1. InAlPSb (Cm, #8): DFT (r2SCAN) (remark: doubtful) conduction-band effective mass 0.12 m₀
2. Ca₆Se₃O₂ (C2/m, #12), -1% biaxial strain in the (001) plane: PET-MAD-S 1.6 (machine-learned potential) (remark: without LO-TO splitting) highest optical phonon frequency at Γ 313 cm^-1
3. CaSc₂Se₄ (I422, #97): DFT (r2SCAN) mass per unit volume 3.829 g cm⁻³, mean NN distance 2.674 angstrom, a 7.536 angstrom, lattice parameter c 6.810 angstrom, mean Sc-site bond distance (CN = 4) 2.579 angstrom
4. Y₂CrN (C2/m, #12): HSEsol calculated bandgap 0.0 eV
5. Sr₂AuAs (R3̄m, #166): DFT (r2SCAN) conduction-band effective mass 0.24 m₀
6. CrNb₂CN₂ (Immm, #71), -1.5% biaxial strain in the (010) plane: hybrid DFT (HSE06) DOS near EF (about ±0.4 eV) 0.288 states/eV per atom, max. atomic spin moment ms 2.501 μ_B, average in-plane stress (σxx + σyy)/2 (tensile > 0) -11.69 GPa
7. ScBS₃ (C2/m, #12): r2SCAN+D3(BJ)-ATM+SOC conduction-band effective mass 1.96 m₀
8. ScSbO₄ (Cmmm, #65), -0.8% uniaxial strain along [010]: DFT (r2SCAN) longest center-to-vertex distance in the Sb coordination polyhedron 2.027 angstrom, mean ε_trans 0.089 %